Simulation summary

Q: What does r2SCAN+SOC give for Zn incorporated on the Si sublattice (Zn$_{Si}$) (3-fold site) in Yb$_{3}$Si$_{5}$ (P31m) (substitution level 1/15) (remark: doubtful: it includes the strain energy of another functional's geometry)?
A: The substitution energy is 0.69 eV.

Task: estimate the DFT-PBEsol result for TiTaMnIr (F$\bar{4}$3m).
Answer: mean atomic volume 14.4 Å^3/atom

Q: What does r2SCAN-L give for BaCa$_{2}$Ag$_{3}$O$_{6}$ (C2/m)?
A: The DOS within ~0.4 eV of E$_{F}$ is 0.177 states/eV per atom.

Q: What does DFT-PBEsol give for N incorporated on the C sublattice (N$_{C}$) in Mn$_{4}$AlC$_{2}$As (P$\bar{6}$m2) (substitution level 1/8)?
A: The DOS within ~0.4 eV of E$_{F}$ is 0.678 states/eV per atom, the spin polarisation in the vicinity of the Fermi level is -14.26 %, the net spin magnetic moment per cell is 24.79 Bohr magnetons and the largest atomic spin magnetic moment is 1.642 Bohr magnetons.

Task: estimate the PET-OMAD-S (machine-learned potential) result for a neutral Si vacancy (site 5 of 5) in Ge2Si9C (Cm) (36-atom cell, from the pure elements).
Answer: energy of formation 2.02 eV

Q: What does SCAN give for Sn incorporated on the Al sublattice (Sn$_{Al}$) in Mg$_{3}$Pt$_{3}$Al$_{2}$ (P6$_{3}$/mcm) (substitution level 1/8)?
A: The DOS within ~0.4 eV of E$_{F}$ is 0.322 states/eV per atom.

Q: What does DFT (r2SCAN) give for Cs substituting for Ba in BaCa2Mg (C2/m) (1 in 8)?
A: The lattice constant a is 8.267 Å, the cell length b is 8.270 Å, the lattice parameter c is 10.88 Å, the average distance from the dopant site to its 4 nearest neighbors is 3.762 Å and the relative change in volume per atom is 1.182 %.

Task: estimate the DFT-PBEsol result for a neutral Ni antisite on the Cu site (Ni$_{Cu}$) in NiAgCu$_{2}$ (P4/mmm) (calculated in a cell of 32 atoms).
Answer: DOS within ~0.4 eV of E$_{F}$ 0.805 states/eV per atom